Calculated properties

At the HSE level, an oxygen vacancy defect neighboring a nitrogen dopant on an oxygen site in rutile germanium dioxide in P4_2/mnm (charge 0, spin 1/2, about C2v symmetry, nucleus: Ge with 6 O at 1.87 to 1.92 Å, 5.33 Å from the atom with the most spin, mean of 4 alike) (remark: this charge is never the stable one; the isotropic part lacks core polarization) shows a smallest-magnitude principal value of the ⁷³Ge hyperfine tensor of -9.90 MHz, an intermediate-magnitude principal value of the ⁷³Ge hyperfine tensor of -9.92 MHz and a principal component of A(⁷³Ge) with the largest absolute value of -10.2 MHz.

At the HSE level, a hydrogen interstitial defect in germanium (at the measured lattice, charge 0, spin 1/2, about D3d symmetry, nucleus: Ge with 4 Ge at 2.45 Å, 4.02 Å from the atom with the most spin, mean of 12 alike) (remark: this charge is never the stable one; probably depends on the cell's size; the isotropic part lacks core polarization) shows a smallest-magnitude principal value of the ⁷³Ge hyperfine tensor of -5.07 MHz, an intermediate-magnitude principal value of the ⁷³Ge hyperfine tensor of -5.21 MHz and a principal component of A(⁷³Ge) with the largest absolute value of -5.29 MHz.

According to HSE, a manganese interstitial defect in zinc-blende Si0.5Ge0.5 (an ordered alloy, charge 0, spin 3/2, about C3v symmetry, nucleus: Ge with 4 Si at 2.40 to 2.48 Å and 1 Mn at 2.77 Å, 2.77 Å from the atom with the most spin, mean of 3 alike) (remark: the ground state is unsure; the isotropic part lacks core polarization) has a smallest-magnitude principal value of the ⁷³Ge hyperfine tensor of -2.17 MHz, an intermediate-magnitude principal value of the ⁷³Ge hyperfine tensor of -2.73 MHz and a principal component of A(⁷³Ge) with the largest absolute value of -4.35 MHz.